Simulation summary

one extra Li atom in porous carbon-doped silicon oxide (SiCOH) with two methyl groups for each three Si, charge +1, mean over cells by r2SCAN (remark: the glass is a bond-switching model) → Bader charge of Li (at the transition state of migration) 0.92 e, net spin moment (at the transition state of migration) 0 μB, distance from Li to its nearest atom (at the transition state of migration) 1.90 Å, strain energy of the glass (at the transition state of migration) 0.73 eV
solid B3N3H6 (SMILES B1NBNBN1), molecular crystal, space group P43212, 4 formula units per primitive cell by PBE0-D4//rev-vdW-DF2 (remark: the same calculation in rev-vdW-DF2 missed its lab check on differences between like compounds; melting and decomposition are ignored) → log10 of the vapor pressure in Pa (-100 °C) -0.3, log10 of the vapor pressure in Pa (-50 °C) 2.8, log10 of the vapor pressure in Pa (0 °C) 4.7, log10 of the vapor pressure in Pa (25 °C) 5.5, sublimation temperature at a vapor pressure of 1 Torr 210 K
H-terminated Si(001)-(2×1) under +1.5% biaxial strain, reaction Si2H6(g) + H* → SiH3* + SiH4(g) (exchange with a surface group; the molecule's Si atom gives one of its own H atoms to the leaving group, and takes the surface's) at a surface Si atom, 2.44 nm² cell by transition-state theory on HSE06-D3(BJ)//r²SCAN+rVV10 (remark: not checked against measurements) → log10 of the rate of crossing the barrier in s⁻¹ (from the gas at 1 Torr, per free site, 400 °C) -8.2, log10 of the rate of crossing the barrier in s⁻¹ (from the gas at 1 Torr, per free site, 600 °C) -5.7, log10 of the rate of crossing the barrier in s⁻¹ (from the gas at 1 Torr, per free site, 800 °C) -4.1, log10 of the rate of crossing the barrier in s⁻¹ (from the gas at 1 Torr, per free site, 1000 °C) -3.0, log10 of the rate constant of crossing the barrier in s⁻¹ (from the adsorbed state, 400 °C) -1.4, log10 of the rate constant of crossing the barrier in s⁻¹ (from the adsorbed state, 600 °C) 1.8
hydroxylated monoclinic HfO2(-111), with 2.3 terminal OH and 2.3 bridging OH per nm², intact adsorbed SiMe3(NHSiMe3), coverage 0.76 per nm² by r²SCAN on r²SCAN+rVV10 geometries → shift of the vacuum level by the adsorbate (relative to the adsorbate-free surface) -0.63 eV